Simulation summary

NbIO4F2 (P1) by rVV10 (remark: doubtful: the cell and its end members may not have kept one structure) -> enthalpy of mixing ΔH_mix from the Cc end members IO2F and NbO2F -4.509 meV per atom